Simulation summary

| Compound | Symmetry | Case | Theory | Remark | Result |
|---|---|---|---|---|---|
| RbLiHfS3 | Cmcm | Al(Hf) | HSE | - | transition level (1+/1-) above Ev 0.75 eV; transition level (1+/1-) below Ec 1.76 eV |
| low quartz (silica) | - | Cu(i)–C(Si) complex | HSE | C_Si–Cu_i(-2) can rearrange into a lower defect; the host may rearrange around C_Si–Cu_i(-2); some electrons of C_Si–Cu_i(-2) may be the host's own; C_Si–Cu_i(-3) can rearrange into a lower defect; the host may rearrange around C_Si–Cu_i(-3); some electrons of C_Si–Cu_i(-3) may be the host's own; C_Si–Cu_i(-3) may not be converged; C_Si–Cu_i can rearrange into a lower defect | triple acceptor level (2-/3-) above Ev 7.71 eV; triple acceptor level (2-/3-) below Ec 0.08 eV |
| zinc thiogallate | P-42m | Li(Zn) | r2SCAN with HSE06 band edges | further charges may be stable | acceptor level (0/1-) above Ev 0.78 eV; acceptor level (0/1-) below Ec 2.40 eV |
| chalcopyrite BeGeN2 | - | Li(Be) | r2SCAN with HSE06 band edges | further charges may be stable | acceptor level (0/1-) above Ev 0.81 eV; acceptor level (0/1-) below Ec 3.65 eV |
| Ag2HfF6 | P-62m | interstitial Ag | r2SCAN with HSE06 band edges | - | transition level (1+/1-) above Ev 3.48 eV; transition level (1+/1-) below Ec 1.09 eV |
| Al2SbAs | P-4m2 | C on Sb's site | r2SCAN+rVV10 with HSE06 band edges | - | acceptor level (0/1-) above Ev 0.05 eV; acceptor level (0/1-) below Ec 1.28 eV |
| CaZnO2 | Pna21 | Li on Zn's site | r2SCAN with HSE06 band edges | - | acceptor level (0/1-) above Ev 1.15 eV; acceptor level (0/1-) below Ec 2.69 eV |
| indium(III) selenide | Imm2 | O(Se), 4d site at (0, 0.35, 0.21) | r2SCAN+rVV10 with HSE06 band edges | - | donor level (1+/0) above Ev 0.18 eV; donor level (1+/0) below Ec 0.95 eV |
| K2Sn(NH2)6 | R-3 | V(H), Wyckoff position 18f (0.04, 0.76, 0.3) | r2SCAN with HSE06 band edges | - | donor level (1+/0) above Ev 1.82 eV; donor level (1+/0) below Ec 2.01 eV; acceptor level (0/1-) above Ev 2.72 eV; acceptor level (0/1-) below Ec 1.12 eV |
| tricadmium silicate | P4/nmm | N(O), 8i position, fractional coordinates 0.25, 0.56, 0.3 | HSE | - | donor level (1+/0) above Ev 0.48 eV; donor level (1+/0) below Ec 2.03 eV; acceptor level (0/1-) above Ev 1.44 eV; acceptor level (0/1-) below Ec 1.07 eV |
| tricalcium tungstate | R-3 | V(W), Wyckoff site 3a, x = 0, y = 0, z = 0 | HSE | further charges may be stable | transition level (2-/4-) above Ev 3.23 eV; transition level (2-/4-) below Ec 1.65 eV |
| AgGaGeS4 | I-4 | Ge vacancy | r2SCAN with HSE06 band edges | - | transition level (2+/0) above Ev 0.67 eV; transition level (2+/0) below Ec 2.40 eV; transition level (3-/4-) above Ev 2.62 eV; transition level (3-/4-) below Ec 0.45 eV |